First-principles data

Crystal	Symmetry	Method	Result
CuAu3	Pm-3m	r2SCAN	bulk modulus 155 GPa
Ni3O4	Cmmm	a learned potential, on slabs that it relaxed and DFT didn't	mean surface energy of the equilibrium shape, from slabs that a learned potential relaxed and DFT didn't 1.41 J/m²; share of the equilibrium shape on its main form of face, from slabs that a learned potential relaxed and DFT didn't 39 %; flatness of the equilibrium shape, from slabs that a learned potential relaxed and DFT didn't 1; elongation of the equilibrium shape, from slabs that a learned potential relaxed and DFT didn't 1.08; sphericity of the equilibrium shape, from slabs that a learned potential relaxed and DFT didn't 0.91
Sr3MgZn7	Cmcm	r2SCAN	density 4.52 g/cm³; energy above competing phases 29 meV/atom; cohesive energy 1.79 eV/atom; states at Fermi level 0.58 per eV per atom
Sr24Hf6O35Te	P1	r2SCAN	magnetic moment 0.00 μB per atom